Formula  Method  Bulk elastic modulus [GPa]
cubic perovskite PbSnO$_{3}$  GGA-PBE  148